Calculated properties

optB88-vdW predicts that Fe2Ga3 (space group P-3m1) has a magnetic moment of 0.77 Bohr magnetons per atom.

WC predicts that VCrRu2 (space group P4/mmm) has a magnetic moment of 0.61 Bohr magnetons per atom.

r2SCAN gives CaNiMnGe2 (space group I-4m2) a magnetic moment of 0.69 Bohr magnetons per atom.

rMS-RPBEl gives NaRhF6 (space group R-3) (remark: doubtful: it relaxed to a cell whose proportions differ from the given one's by over 8%) a magnetic moment of 0.25 Bohr magnetons per atom.